Simulation summary

With Boltzmann equation in PET-MAD, on a structure that the potential relaxed and DFT didn't, we obtain for AlLaO6Te (space group No. 188) (temperature: 300) a coherence fraction κC/κL at room temperature (MLIP, BTE) of 2.29 %, a fraction of the scattering of heat-carrying phonons arising from four-phonon (4ph) processes at room temperature in a Boltzmann transport calculation with a machine learning interatomic potential (MLIP) of 2.8 %, a phonon MFP at 50% of cumulative κL at room temperature from the Boltzmann transport equation with an MLIP of 35.9 nm, a MLIP lattice thermal conductivity in the a direction at room temperature from the phonon BTE of 9.78 W/mK, a κL along b at room temperature (BTE, MLIP) of 9.78 W/mK and a c-axis lattice thermal conductivity at room temperature from the Boltzmann transport equation with a machine-learned potential of 9.31 W/mK.

With Boltzmann equation in PET-OMat, on a structure that the potential relaxed and DFT didn't, we obtain for ZnFe2O3 (space group I-4m2) (temperature: 300) a coherence fraction κC/κL at room temperature (MLIP, BTE) of 2.55 %, a fraction of the scattering of heat-carrying phonons arising from four-phonon (4ph) processes at room temperature in a Boltzmann transport calculation with a machine learning interatomic potential (MLIP) of 9.0 %, a phonon MFP at 50% of cumulative κL at room temperature from the Boltzmann transport equation with an MLIP of 30.2 nm, a MLIP lattice thermal conductivity in the a direction at room temperature from the phonon BTE of 20.75 W/mK, a κL along b at room temperature (BTE, MLIP) of 20.75 W/mK and a c-axis lattice thermal conductivity at room temperature from the Boltzmann transport equation with a machine-learned potential of 7.90 W/mK.

Calculations on GeO4Ti (space group No. 65) (temperature: 300) with Boltzmann equation in PET-MAD, on a structure that the potential relaxed and DFT didn't yield a coherence fraction κC/κL at room temperature (MLIP, BTE) of 2.94 %, a fraction of the scattering of heat-carrying phonons arising from four-phonon (4ph) processes at room temperature in a Boltzmann transport calculation with a machine learning interatomic potential (MLIP) of 7.7 %, a phonon MFP at 50% of cumulative κL at room temperature from the Boltzmann transport equation with an MLIP of 20.5 nm, a MLIP lattice thermal conductivity in the a direction at room temperature from the phonon BTE of 15.45 W/mK, a κL along b at room temperature (BTE, MLIP) of 12.76 W/mK and a c-axis lattice thermal conductivity at room temperature from the Boltzmann transport equation with a machine-learned potential of 24.88 W/mK.

With Boltzmann equation in PET-MAD, on a structure that the potential relaxed and DFT didn't, we obtain for Al2As4MgSi (space group No. 111) (temperature: 300) a coherence fraction κC/κL at room temperature (MLIP, BTE) of 0.38 %, a fraction of the scattering of heat-carrying phonons arising from four-phonon (4ph) processes at room temperature in a Boltzmann transport calculation with a machine learning interatomic potential (MLIP) of 16.7 %, a phonon MFP at 50% of cumulative κL at room temperature from the Boltzmann transport equation with an MLIP of 191.7 nm, a MLIP lattice thermal conductivity in the a direction at room temperature from the phonon BTE of 38.03 W/mK, a κL along b at room temperature (BTE, MLIP) of 38.03 W/mK and a c-axis lattice thermal conductivity at room temperature from the Boltzmann transport equation with a machine-learned potential of 41.14 W/mK.

With Boltzmann equation in PET-MAD, on a structure that the potential relaxed and DFT didn't, we obtain for Ag2Mo9Se11Tl2 (space group No. 15) (temperature: 300) a coherence fraction κC/κL at room temperature (MLIP, BTE) of 67.12 %, a fraction of the scattering of heat-carrying phonons arising from four-phonon (4ph) processes at room temperature in a Boltzmann transport calculation with a machine learning interatomic potential (MLIP) of 13.0 %, a phonon MFP at 50% of cumulative κL at room temperature from the Boltzmann transport equation with an MLIP of 1.0 nm, a MLIP lattice thermal conductivity in the a direction at room temperature from the phonon BTE of 0.26 W/mK, a κL along b at room temperature (BTE, MLIP) of 0.23 W/mK and a c-axis lattice thermal conductivity at room temperature from the Boltzmann transport equation with a machine-learned potential of 0.33 W/mK.

With Boltzmann equation in PET-MAD, on a structure that the potential relaxed and DFT didn't, we obtain for Lu2S5Zr (space group No. 12) (temperature: 300) a coherence fraction κC/κL at room temperature (MLIP, BTE) of 2.00 %, a fraction of the scattering of heat-carrying phonons arising from four-phonon (4ph) processes at room temperature in a Boltzmann transport calculation with a machine learning interatomic potential (MLIP) of 6.0 %, a phonon MFP at 50% of cumulative κL at room temperature from the Boltzmann transport equation with an MLIP of 69.6 nm, a MLIP lattice thermal conductivity in the a direction at room temperature from the phonon BTE of 2.74 W/mK, a κL along b at room temperature (BTE, MLIP) of 7.96 W/mK and a c-axis lattice thermal conductivity at room temperature from the Boltzmann transport equation with a machine-learned potential of 5.32 W/mK.

Calculations on AsO4Y (space group No. 88) (temperature: 300) with Boltzmann equation in PET-MAD, on a structure that the potential relaxed and DFT didn't yield a coherence fraction κC/κL at room temperature (MLIP, BTE) of 2.39 %, a fraction of the scattering of heat-carrying phonons arising from four-phonon (4ph) processes at room temperature in a Boltzmann transport calculation with a machine learning interatomic potential (MLIP) of 2.7 %, a phonon MFP at 50% of cumulative κL at room temperature from the Boltzmann transport equation with an MLIP of 29.5 nm, a MLIP lattice thermal conductivity in the a direction at room temperature from the phonon BTE of 13.50 W/mK, a κL along b at room temperature (BTE, MLIP) of 13.50 W/mK and a c-axis lattice thermal conductivity at room temperature from the Boltzmann transport equation with a machine-learned potential of 8.00 W/mK.

Calculations on B2C2Mg (space group No. 60) (temperature: 300) with Boltzmann equation in PET-MAD, on a structure that the potential relaxed and DFT didn't yield a coherence fraction κC/κL at room temperature (MLIP, BTE) of 2.54 %, a fraction of the scattering of heat-carrying phonons arising from four-phonon (4ph) processes at room temperature in a Boltzmann transport calculation with a machine learning interatomic potential (MLIP) of 4.2 %, a phonon MFP at 50% of cumulative κL at room temperature from the Boltzmann transport equation with an MLIP of 16.2 nm, a MLIP lattice thermal conductivity in the a direction at room temperature from the phonon BTE of 10.86 W/mK, a κL along b at room temperature (BTE, MLIP) of 40.27 W/mK and a c-axis lattice thermal conductivity at room temperature from the Boltzmann transport equation with a machine-learned potential of 41.77 W/mK.

Calculations on BaFe4O7 (space group No. 15) (temperature: 300) with Boltzmann equation in PET-OMat, on a structure that the potential relaxed and DFT didn't yield a coherence fraction κC/κL at room temperature (MLIP, BTE) of 18.87 %, a fraction of the scattering of heat-carrying phonons arising from four-phonon (4ph) processes at room temperature in a Boltzmann transport calculation with a machine learning interatomic potential (MLIP) of 10.2 %, a phonon MFP at 50% of cumulative κL at room temperature from the Boltzmann transport equation with an MLIP of 12.8 nm, a MLIP lattice thermal conductivity in the a direction at room temperature from the phonon BTE of 2.09 W/mK, a κL along b at room temperature (BTE, MLIP) of 1.51 W/mK and a c-axis lattice thermal conductivity at room temperature from the Boltzmann transport equation with a machine-learned potential of 3.28 W/mK.

Calculations on CsGeP3Zn2 (space group No. 40) (temperature: 300) with Boltzmann equation in PET-MAD, on a structure that the potential relaxed and DFT didn't yield a coherence fraction κC/κL at room temperature (MLIP, BTE) of 1.93 %, a fraction of the scattering of heat-carrying phonons arising from four-phonon (4ph) processes at room temperature in a Boltzmann transport calculation with a machine learning interatomic potential (MLIP) of 10.5 %, a phonon MFP at 50% of cumulative κL at room temperature from the Boltzmann transport equation with an MLIP of 153.4 nm, a MLIP lattice thermal conductivity in the a direction at room temperature from the phonon BTE of 6.83 W/mK, a κL along b at room temperature (BTE, MLIP) of 7.70 W/mK and a c-axis lattice thermal conductivity at room temperature from the Boltzmann transport equation with a machine-learned potential of 7.95 W/mK.

With Boltzmann equation in PET-MAD, on a structure that the potential relaxed and DFT didn't, we obtain for CoO6Sc3 (space group No. 148) (temperature: 300) a coherence fraction κC/κL at room temperature (MLIP, BTE) of 4.41 %, a fraction of the scattering of heat-carrying phonons arising from four-phonon (4ph) processes at room temperature in a Boltzmann transport calculation with a machine learning interatomic potential (MLIP) of 2.6 %, a phonon MFP at 50% of cumulative κL at room temperature from the Boltzmann transport equation with an MLIP of 64.1 nm, a MLIP lattice thermal conductivity in the a direction at room temperature from the phonon BTE of 17.73 W/mK, a κL along b at room temperature (BTE, MLIP) of 17.73 W/mK and a c-axis lattice thermal conductivity at room temperature from the Boltzmann transport equation with a machine-learned potential of 15.88 W/mK.

With Boltzmann equation in PET-MAD, on a structure that the potential relaxed and DFT didn't, we obtain for NaScSe2 (space group No. 166) (temperature: 300) a coherence fraction κC/κL at room temperature (MLIP, BTE) of 2.87 %, a fraction of the scattering of heat-carrying phonons arising from four-phonon (4ph) processes at room temperature in a Boltzmann transport calculation with a machine learning interatomic potential (MLIP) of 13.0 %, a phonon MFP at 50% of cumulative κL at room temperature from the Boltzmann transport equation with an MLIP of 14.6 nm, a MLIP lattice thermal conductivity in the a direction at room temperature from the phonon BTE of 6.64 W/mK, a κL along b at room temperature (BTE, MLIP) of 6.64 W/mK and a c-axis lattice thermal conductivity at room temperature from the Boltzmann transport equation with a machine-learned potential of 2.35 W/mK.